Simulation summary

When the 8-cation-layer CeO$_{2}$(110) slab (fluorite, Fm-3m) in vacuum (clean film held at +2% biaxial lattice strain) is calculated with HSE06 on r2SCAN+rVV10 geometries (remark: not checked against measurements; the k-mesh can miss a band edge), the two-surface average ionization energy (IE) is 5.70 eV, the E$_{ea}$ averaged over the two sides is 2.71 eV and the calculated band-gap energy (counting any surface states) is 2.99 eV.

We ran r2SCAN+rVV10 on the reaction Al(CH3)3(g) → Al(CH3)2* + CH3* (dissociative adsorption; the two halves go to neighbouring atoms of two dimers in one row) at whichever two nearby dimer atoms give the lowest path (bare Si and bare Si) on bare Si(001)-2×1 (cell area 2.36 nm²) (remark: its k-points omit Γ, so the gap may be too wide) and found that its energy of the slab's highest occupied state with respect to vacuum prior to reaction is -5.35 eV and its vacuum-referenced LUMO level of the slab prior to the reaction is -4.77 eV.

When FE Hf$_{0.5}$Zr$_{0.5}$O$_{2}$(111) (Pca2_1) between (111)-oriented rhodium plates with no voltage across them (6 cation planes thick, ordered alloy, fcc Rh strained to fit the film, abrupt single-domain model, polarization counted from cubic fluorite, with 1/2 O removed for each outermost cation at its top interface, polarized toward the top interface) is calculated with HSE06 band edges on the r2SCAN+rVV10 line-up (remark: this method missed its lab check), the n-type Schottky barrier with polarisation pointing away from the interface is 2.41 eV, the electron Schottky barrier height with polarization pointing toward the interface is 2.29 eV, the p-type Schottky barrier with polarisation pointing away from the interface is 3.34 eV and the p-type SBH (polarization into the interface) is 3.46 eV.

When C_O with added H near the a-HfO$_{2}$/a-InGaZnO$_{4}$ interface (at a depth of 0.9 Å in amorphous InGaZnO$_{4}$ from interface 1) is calculated with HISS (remark: one site in one model; one charge is only metastable; includes a wider rearrangement of the stack; an unsure charge correction; the same calculation in HSE06 missed its lab check), the trap energy E$_{T}$ − E$_{V}$ for the +3/+2 transition, with respect to the a-InGaZnO$_{4}$ valence band is 5.69 eV.

We ran optB86b-vdW on r2SCAN geometries on Cd diffusing by the vacancy mechanism in CoSi$_{2}$ (Fm-3m) (occupying the Si lattice site, associated with a missing Si atom) (remark: not checked against measurements; a structure wasn't relaxed in its final electronic state; activation energies built on it missed their lab check) and found that its migration barrier in all three dimensions is 1.54 eV and its highest saddle-point energy for solute jumps, relative to the most stable solute–vacancy pair is 1.54 eV.

When a surface O atom (bonded to Zn and Ga, and to Ti of the adsorbate; 0.5 Å below the adsorbate-free surface's top heavy atom) beside the adsorbed product of the step O-Ti(NMe2)3* + H2O → O-Ti(NMe2)2(OH)* + HNMe2 (earlier: Ti(NMe2)4 binds at O-H and loses NMe2 as HNMe2) on amorphous InGaZnO$_{4}$ with a surface OH density of 6.9 nm⁻² (θ = 0.86 nm⁻²) is calculated with PBEsol ΔSCF on r2SCAN+rVV10 geometries (remark: its lab check passed, but had no case like this; one small patch, and a learned potential made the glass; the surface is metastable, as it has a lower form; the product may have lower forms), the O 1s binding energy (referenced to the vacuum level of the adsorbate-free surface, calibrated to one measured line) is 534.76 eV and the O 1s binding energy shift relative to the substrate peak is 0.11 eV.

We ran r2SCAN on an O atom (bonded to 1 In and 2 Ga; 3.48 Å from the defect) at an O vacancy (charge +2; the missing O was bonded to 2 In and 1 Ga; nearest metals Ga at 2.0 Å, In at 2.1 Å, In at 2.5 Å, In at 3.0 Å and In at 3.2 Å) in amorphous indium gallium oxide with an atomic In:Ga ratio of 1:2 (remark: not checked against measurements; a learned potential made the glass; without the cell's charged background, about 0.2 eV higher per unit of positive charge; with the core hole its sign may differ) and found that its O 1s binding energy shift without final-state effects, relative to the O average in the defect-free film is 0.89 eV and its O 1s binding energy shift in the initial-state approximation, relative to the same atom without the defect is 0.19 eV.

When atomic O on the stepped Ir(211) surface (1.4 O/nm², most stable site) is calculated with rev-vdW-DF2, the ν$_{min}$(O) (lowest of 3 modes, fixed host) is 157 cm^-1, the vibrational wavenumber of O in the frozen host (intermediate mode of three) is 439 cm^-1 and the O vib. freq. (fixed host, max. of 3 modes) is 553 cm^-1.

We ran r2SCAN+rVV10 on the etch step (*O)3Si(OCH3) + HF(g) + H2O(g) → (*O)2SiF(OCH3) + *OH + H2O(g) (HF breaking the Si-O back bond, with H2O as the proton's relay) on α-cristobalite SiO2(101) with 4.9 OCH3 per nm² (1.63 nm² cell) and found that its lower limit on the imaginary-mode frequency ν$_{i}$ at the saddle point is 309 cm^-1.

When the F_O defect in a-In-Ga-Zn-O with a cation ratio of In:Ga:Zn = 3:1:1 (on O site, pre-defect bond distances 2.07 Å to Zn and 2.12/2.16/2.22 Å to In) is calculated with r2SCAN (remark: a learned potential made the glass; not checked against measurements; one site in one model), the Fermi level, counted upwards from the conduction band minimum, at which the ion takes two electrons and parts into a neutral O vacancy and a distant ion (charge +1) is 0.82 eV.

We ran HSE06 at r2SCAN's lattice on interstitial O in hexagonal La$_{2}$O$_{3}$ (charge 0, at a 6-fold site of O, Ci but nearly C2h symmetry, local vibrational mode: the only one, mainly a stretch of O-O) (remark: its lab check passed, but had no case like this) and found that its mode frequency (harmonic) is 1025 cm^-1.

When a C atom (in CHO2; bonded to H and 2 O) of reacted HCOOH (split into CHO2 (on Ti) and H (on O)) on clean rutile TiO$_{2}$(110) (θ = 0.87 nm⁻²) is calculated with r2SCAN+rVV10 (remark: other products may be lower), the interatomic distance between bonded C and H atoms is 1.10 angstrom, the interatomic distance between bonded C and O atoms is 1.26 angstrom and the perpendicular height above the outermost heavy atom of the adsorbate-free substrate is 1.3 angstrom.